Calculations on SiH2(NHtBu)2 adsorbed on bare NiSi(010), in the setting Pnma, whose b is the shortest axis (coverage 0.44 × 10¹⁴ cm⁻², molecular state) with r2SCAN+rVV10 (remark: the thin slab distorts; the surface is metastable, as it has a lower form) yield a shortest bond length between an Si atom of the adsorbate and an Ni atom of the surface of 2.24 Å, a shortest bond length between an N atom of the adsorbate and an Si atom of the surface of 1.96 Å, a shortest bond length between an H atom of the adsorbate and an Ni atom of the surface of 1.56 Å, a largest adsorption-induced change in Si-H bond length of 0.195 Å, a largest adsorption-induced change in Si-N bond length of 0.168 Å and a largest adsorption-induced change in C-N bond length of 0.063 Å.